In3Al2AsSb4 (C2), neutral In-on-Sb antisite (next to 1 Al and 3 In), 30-atom cell, from the pure elements by DFT-HSE06 (remark: doubtful: it includes the strain energy of another functional's geometry) => defect formation enthalpy ΔHf 2.1 eV
TaSi2C3(110) (Cmc2_1, #36), 9.8 Å slab by DFT-HSE06 (remark: doubtful: it includes the strain energy of another functional's geometry) => surface energy σ 2.5 J m⁻²
Mo9Nb3S6As2Se16 (P321, #150), intermediate defect pair by HSE06+D3(BJ) => density of electronic states g(E) within roughly 0.4 eV on either side of the Fermi level 0.320 states/eV per atom
GaIn4As2Sb3(100) (I-4m2, #119), 8.9 Å slab by AM05 => electron affinity 3.9 eV
AlWTa2 (P4/mmm, #123) by OFR2 => density of electronic states g(E) within roughly 0.4 eV on either side of the Fermi level 0.564 states/eV per atom
CoTiGeSi(100) (Pmn2_1, #31), 7.6 Å slab by DFT-r2SCAN => ⟨dNN⟩ 2.369 Å, slab thickness between the outermost nuclei 6.214 Å, shortest interatomic distance 2.204 Å
Ga4N3P (I-42m, #121), P(N) (q = 0) (site 2 of 2), vs. pure elements, 32 atoms/cell by LAK (remark: doubtful: it includes the strain energy of another functional's geometry) => defect formation enthalpy ΔHf 2.2 eV
Al2In3As4Sb(100) (Imm2, #44), 8.5 Å slab by WC => IP 4.9 eV
CaYS2 (P63/mmc), Zr substituting for Ca, 1 in 8 by DFT-r2SCAN => ΔE_sub 1.9 eV
In2IrBa(110) (Cmcm, #63), 8.2 Å slab by DFT (LDA) (remark: doubtful: it includes the strain energy of another functional's geometry) => surface energy σ 1.1 J m⁻²
BaSbO2Cl(100) (Cmcm, #63), 11.6 Å slab by sX-LDA => electron affinity 3.3 eV
Hf2GeSiO8 (Cmm2) by HSEsol => computed largest energy gap near the Fermi level 4.490 eV, computed energy gap between occupied and unoccupied states 4.490 eV